{"compound": "Ag₂ZnAl", "space_group": "Cm", "method": "DFT-r2SCAN", "volume per atom [Å³/atom]": 16}
{"compound": "CaCeY₂N₄", "space_group": "P2/m", "method": "DFT-r2SCAN", "volume per atom [Å³/atom]": 15}
{"compound": "Ca₆AlSb₂", "space_group": "P-62m", "method": "r2SCAN+rVV10", "volume per atom [Å³/atom]": 31}
{"compound": "RbCuIrCl6", "space_group": "C2", "method": "r2SCAN+rVV10", "volume per atom [Å³/atom]": 27}
{"compound": "NiRuGe", "space_group": "Cm", "method": "DFT-r2SCAN", "volume per atom [Å³/atom]": 13}
{"compound": "ZrPtAl2", "space_group": "Pnma", "method": "DFT-r2SCAN", "volume per atom [Å³/atom]": 17}
{"compound": "NaLaCd2O4", "space_group": "I4/mmm", "method": "DFT-r2SCAN", "volume per atom [Å³/atom]": 14}
{"compound": "Mg₁₄NiSn", "space_group": "Amm2", "method": "DFT-r2SCAN", "volume per atom [Å³/atom]": 21}
{"compound": "MnFe₅Pt₆", "space_group": "Cmmm", "method": "DFT-r2SCAN", "volume per atom [Å³/atom]": 14}
{"compound": "Na₂PdH₆", "space_group": "Fm-3m", "method": "DFT-r2SCAN", "volume per atom [Å³/atom]": 11}
{"compound": "Mn₃SBr₇", "space_group": "P3", "method": "r2SCAN+U+rVV10", "volume per atom [Å³/atom]": 26}
{"compound": "Y₄Mg₃Co", "space_group": "P4/mmm", "method": "DFT-r2SCAN", "volume per atom [Å³/atom]": 26}
{"compound": "U₆Co", "space_group": "I4/mcm", "method": "DFT-r2SCAN", "volume per atom [Å³/atom]": 19}
{"compound": "Fe₄Pd₁₅Ag", "space_group": "P4/mmm", "method": "DFT-r2SCAN", "volume per atom [Å³/atom]": 15}
{"compound": "Bi₄Sb₃Te", "space_group": "Pm", "method": "r2SCAN+rVV10", "volume per atom [Å³/atom]": 33}
{"compound": "CrIrAl₅", "space_group": "P4/mmm", "method": "DFT-r2SCAN", "volume per atom [Å³/atom]": 16}